When thermal ALD of Ni on Ni(111) from Ni(EtCp)2, then CH3CH2I, then H2 (doses: 10 Pa for 2 s then 100 Pa for 10 s then 100 Pa for 10 s, with 5 s purges) is calculated with a mean-field microkinetic model on r2SCAN+rVV10//rev-vdW-DF2 (worse than guessing on published processes) (remark: this model missed its lab check; the model has no sink for the precursor's carbon, so any that stays limits growth; no growth of Ni; that may be false, as this functional puts deposition too far uphill), the net Ni growth per cycle (100 °C) is 0.00 atoms/nm², the net Ni growth per cycle (200 °C) is 0.00 atoms/nm² and the net Ni growth per cycle (300 °C) is 0.00 atoms/nm².